Calculated properties

Formula	System	Theory	Remark	Log10 of the reaction probability per collision (250 °C)
clean Ru(0001)	reaction Mo(cht)(CO)3 → C10H7MoO3* + H* (by C-H scission; Mo(cht)(CO)3 = tricarbonyl(cycloheptatriene)molybdenum), lateral cell area 1.01 nm², under 10 Pa of gas	transition-state theory on r²SCAN+rVV10	this method missed its lab check on sticking probabilities	0.0
clean Mo(110)	reaction MoCl5 → MoCl4* + Cl*, lateral cell area 1.12 nm², under 10 Pa of gas	transition-state theory on rev-vdW-DF2//r²SCAN+rVV10	this method missed its lab check on sticking probabilities; a lower, reacted state exists; an upper limit; no saddle was found	0.0